* CsClF6 (R-3): B1WC calculated band gap 4.79 eV
* Ca2MoO5 (I4mm): HSE06 calculated band gap 4.68 eV
* TiMo (Pmmn), (010) face, d_slab = 6.7 Å: PBEsol surface energy 2.56 J/m²
* Ta2Pt2Se5Te3 (P3m1), Br substitutional on Se (site 5 of 5), 1 in every 20 substituted: r2SCAN+D3(BJ) substitution energy 0.09 eV
* Hf5Te4 (I4/m): MS0 density of states within about 0.4 eV of the Fermi level 0.528 states/eV per atom
* SrPtAuSn2 (P4/nmm), (100) face, d_slab = 4.7 Å: HSE06 (remark: doubtful: it includes the strain energy of another functional's geometry) surface energy 0.70 J/m²
* 3C-AlN, Hf substitutional on Al, 12.5% Hf doping: r2SCAN lattice constant a 4.449 Å, mean distance from the doped site to its 4 nearest neighbours 2.035 Å, change in volume per atom 5.516 %
* SrCaRuCuO6 (R3): TM (remark: doubtful: the cell isn't fully relaxed) volume 11.7 Å³ per atom